Q: What does rev-vdW-DF2 give for the band of the bend of OH bonded to Si (mixed with the Si-O stretch of OH bonded to Si; motion of the slab's own bonds; the 2nd highest in wavenumber of 4 such; one mode per cell) at the reacting site before the step O-H* + Hf(NEtMe)4 → O-Hf(NEtMe)3* + HNEtMe on amorphous SiO2 surface model (OH coverage = 4.1 nm⁻²) (cell area 1.5 nm²) (remark: such values missed their lab check in r2SCAN+rVV10; one small patch, and a learned potential made the glass)?
A: The harm. freq. is 1039 cm⁻¹.

Task: estimate the r²SCAN result for an O atom (bonded to 1 In, 1 Ga and 2 Zn at 1.92 to 2.18 Å) in a-InGaZnO4 (defect-free, melt-quenched sample 4) (remark: such values missed their lab check; a learned potential made the glass; the sign means little, as η is near 1).
Answer: C_Q (e²qQ/h) of ¹⁷O 1.52 MHz and electric field gradient asymmetry parameter 0.93